GaTi4N3 (space group P63/mmc), (10-11) surface; r²SCAN; surface energy per unit area 2.08 J m-2
HfMoC2 (space group P63/mmc), (10-11) surface; r²SCAN; surface energy per unit area 2.96 J m-2
TaVCo4 (space group F-43m), (110) surface; r²SCAN; surface energy per unit area 2.81 J m-2
Zr5In2C3(01-15) slab (space group R-3m, rhombohedral); r²SCAN; surface energy per unit area 1.92 J m-2
Rb5CuO2S(110) slab (space group P4/mmm, tetragonal); r2SCAN+rVV10; surface energy per unit area 0.40 J m-2
L12 Cu3Ag(100) slab (space group Pm-3m, cubic); r²SCAN; surface energy per unit area 1.42 J m-2
Sb3SiSe6(01-1) slab (space group R3, rhombohedral); r²SCAN (remark: perhaps lowered by a distortion); surface energy per unit area 0.14 J m-2
SrAu2Al2(001) slab (space group P4/nmm, tetragonal); r²SCAN; surface energy per unit area 1.04 J m-2